Simulation summary

* amorphous InGaZnO4, In atom (bonded to 6 O; 3.02 Å from the defect) at interstitial H (charge -1; as a hydroxyl; nearest metals Zn at 2.4 Å, Zn at 2.5 Å, Zn at 2.6 Å, In at 2.6 Å and Ga at 2.8 Å): DFT (r2SCAN) (remark: not checked against measurements; a learned potential made the glass; it may ionize in a larger cell; metals trap two of the electrons, and in HSE06 such forms are almost never as stable as charge +1; without the cell's charged background, about 0.2 eV higher per unit of positive charge; with the core hole its sign may differ) initial-state In 1s binding-energy shift (relative to its element's mean in the defect-free film) -0.19 eV, initial-state In 1s binding-energy shift (relative to the same atom without the defect) -0.06 eV